Calculated properties

compound & space group & case & method & remark & result \\
\hline
isolated slab with 8 metal-atom layers built from bulk P21/c ZrO₂ in the (011) orientation & - & with 2 H2O taken up on each face per 38 Å² cell & r²SCAN on r²SCAN+rVV10 geometries & not checked against measurements; sensitive to the arrangement of H & magnitude of the vacuum-level step across the film 0.01 eV \\
an isolated pair of neutral He and Pd atoms & - & lowest electronic state found, head-on collision, by centre-of-mass energy & scalar-relativistic PBE0 & not checked against measurements & minimum interatomic separation R_min in a collision at 1000 eV 0.2724 Å; minimum interatomic separation R_min in a collision at 3000 eV 0.1534 Å \\
rutile TiO₂ codoped with 2 Ta_Ti and 2 N_O per 8 f.u. & - & lowest arrangement found, stress-free, space group P1 & DFT (PBEsol) & not checked against measurements & lowest optical phonon frequency at q = 0 (24-atom cell, no non-analytic correction) 42 cm⁻¹; ω_max(Γ) (optical modes, 24-atom cell, no LO-TO splitting) 915 cm⁻¹ \\
Sc-doped InGaZnO₄ (R3m, 25% of Ga sites substituted, 3.1×10²¹ cm⁻³) & - & crystal with Ga and Zn in separate layers, periodic array of neutral dopants, at the undoped r2SCAN lattice, no spin-orbit coupling & HSE06 on r²SCAN geometries & not checked against measurements & v_doped/v_undoped (conduction band velocity, supercell folding corrected, at the filling level for one electron per dopant) 1.02; conduction-band spectral weight after unfolding, at the energy one electron per impurity atom would reach 93 %; Sc character of the CB (at EF for 1 e⁻ per dopant) 1.3 %; percentage contribution of the replaced atom to the undoped conduction band, at the level it would fill to if each dopant gave one electron 4.3 % \\
gallium nitride & - & chromium-for-gallium substitution, charge 0, spin 3/2, about C1 symmetry & DD-PBE0 on HSE06 geometries & - & total spin-up minus spin-down population of the Cr atoms 2.79 electrons; total spin-up minus spin-down population of the Ga atoms 0.10 electrons; total spin-up minus spin-down population of the N atoms 0.10 electrons \\
amorphous mixed oxide of indium, gallium and zinc in the atomic proportions 1:3:6 & - & Zn atom (neighbours O at 1.96, 2.01, 2.15, 2.20 and 2.41 Å; H at 1.81 Å; nearest metal Zn at 2.82 Å; 1.81 Å from the defect) at interstitial H (charge 0; as H on metal; nearest metals Zn at 1.8 Å, Zn at 1.8 Å, Ga at 2.9 Å, Ga at 2.9 Å and Zn at 3.2 Å) & HSE06 on r²SCAN geometries & a learned potential made the glass; the structure isn't a minimum in HSE06; the isotropic part lacks core polarization; this form is never the stable one in HSE06 & Fermi contact term a_iso for ⁶⁷Zn -16.5 MHz; smallest-magnitude principal value of the ⁶⁷Zn hyperfine tensor -1.0 MHz; ⁶⁷Zn HFC tensor principal value of intermediate magnitude -22.9 MHz; ⁶⁷Zn hyperfine principal value (largest in magnitude) -25.7 MHz \\
clean NiAl(110) & - & I atom (bonded to 2 Ni and Al of the surface; one of 3 alike) of reacted SiI4 (split into Si (on Al and Ni) and 4 × I (on Al and Ni)), coverage 1.08 per nm² & r²SCAN+rVV10 & other products may be lower & iodine–nickel bond distance to the surface 2.66 Å; iodine–aluminum bond distance to the surface 2.81 Å; vertical offset Δz from the highest non-H atom of the pre-adsorption surface 2.1 Å \\
amorphous form of InGaZnO₄ & - & O atom (bonded to 2 In and 1 Ga; 3.24 Å from the defect) at interstitial H (charge -1; as a hydroxyl; nearest metals Zn at 2.2 Å, Ga at 2.4 Å, Ga at 2.6 Å, In at 2.7 Å and Ga at 3.1 Å) & DFT (r2SCAN) & not checked against measurements; a learned potential made the glass; the structure isn't a minimum in HSE06; metals trap two of the electrons, and in HSE06 such forms are almost never as stable as charge +1; includes a lasting rearrangement of the glass; without the cell's charged background, about 0.2 eV higher per unit of positive charge; with the core hole its sign may differ & O 1s XPS binding energy shift (initial-state approximation) referenced to the mean of all O sites in the defect-free film -0.32 eV; ΔEB(O 1s, initial state) with respect to the same site in the defect-free cell -0.17 eV \\
gas-phase dissociative ionization e⁻ + TeH(OMe) → TeH + OCH3⁺ (rearranged) + 2 e⁻ & - & - & PBE0-D3(BJ)//ωB97X-D3(BJ) & not checked against measurements & thermochemical threshold Eth(0 K) 9.22 eV \\
4H-silicon carbide & - & indium-for-silicon substitution, 4H polytype, hexagonal (h) Si site, charge -1 & HSE06 (partly with r²SCAN force constants) + T-matrix & not checked against measurements; the defect's scattering is probably a little low; a weak resonance can come from the cell's size; from a small supercell, whose images affect the defect strongly & resonant frequency of phonon–defect scattering 4.4 THz \\
amorphous mixed oxide of indium, gallium and zinc in the atomic proportions 4:1:1 & - & O atom (bonded to 2 In and 1 Zn; 3.13 Å from the defect) at an O vacancy holding one H (charge -1; as H on metal; the missing O was bonded to 3 In and 1 Zn; nearest metals Ga at 1.7 Å, In at 1.7 Å, In at 2.5 Å, In at 2.9 Å and Zn at 3.2 Å) & HSE06 on r²SCAN geometries & such values missed their lab check; a learned potential made the glass; metals trap two of the electrons, and in HSE06 such forms are almost never as stable as charge +1 & ¹⁷O C_Q 5.36 MHz \\
bare TiC(100) & - & reaction MoF6 → MoF4* + F* + F* (in which further bonds part too), 1.21 nm² cell & RPBE//r²SCAN+rVV10 & r2SCAN+rVV10 missed its lab check on barriers; a lower path may exist; other bonds change too; the saddle covers only part of the step; the saddle may be that of another motion & saddle-point energy relative to the isolated reactants -1.35 eV; largest barrier from any local minimum along the path -0.06 eV \\
F/NH-terminated amorphous Si₃N₄ (4.3 F nm⁻², 4.3 NH nm⁻²) & - & reaction Ru(tmm)(CO)3 → Ru(tmm)(CO)2* + CO (Ru(tmm)(CO)3 = tricarbonyl(trimethylenemethane)ruthenium), 1.16 nm² cell & ωB97M-V//r²SCAN+rVV10 & not checked against measurements; its edge-sharing tetrahedra may be unusually reactive; one patch of a glass that a learned potential made; the slab has a lower form & reaction energy from the separated reactants to the adsorbed products 0.27 eV; reaction energy to the fully separated products, referenced to the separated reactants 0.45 eV; reaction energy for desorption of the gaseous product 0.18 eV \\
aqueous conversion of [Si(C3H5O3)(OH)3] (tetrahedral, singlet, ligand bound by 1 alcohol O, protonated at carboxyl O) to [Si(C3H4O3)(OH)2] (tetrahedral, singlet, ligand bound by 1 alcohol O and 1 carboxyl O) & - & balanced by liquid water; ligand, in any protonation state: L-lactate & LC-ωPBE-D3(BJ)/SMD//B3LYP-D4 with no outer waters & not checked against measurements & ΔG°(25 °C) 2.1 kJ/mol \\
titanium trialuminide & I4/mmm & randomly located aluminum vacancy defects (V_Al), D022 structure, 12.0 per 100 lattice sites, or 16% of the Al sites & DFT (PBEsol) & the lattice partly rebuilt itself on relaxing; a cell changed shape, which a film might not allow; not fully relaxed & minimum interatomic distance r_min for Ti-Ti pairs 2.54 Å; d_min(Ti–Al) 2.54 Å; minimum interatomic distance r_min for Al-Al pairs 2.46 Å \\
clean (010) face of orthorhombic NiSi (Pnma, shortest axis b) & - & Cl atom (bonded to Si of the surface) of reacted WOCl4 (split into Cl3OW (on Ni and Si) and Cl (on Si)), coverage 0.89 per nm² & PBEsol ΔSCF on r²SCAN+rVV10 geometries & its lab check passed, but had no case like this; the thin slab distorts; the surface is metastable, as it has a lower form; other products may be lower & Cl 2p3/2 BE (vs. EF, one-point calibration to experiment) 198.48 eV \\